Calculated properties

## La4Hf2ZrO12 (R-3)
r²SCAN results
remark: doubtful: it includes the strain energy of another functional's geometry
energy of mixing from La4Zr3O12 and La4Hf3O12 in the R-3 structure: 2.174 meV/atom